First-principles data

* orthorhombic Sb2Te3 (Pnma, no. 62), 2D form, 2 ML: PET-OMat-S+D3(BJ) (machine-learned potential) cleaving energy 0.53 J m⁻²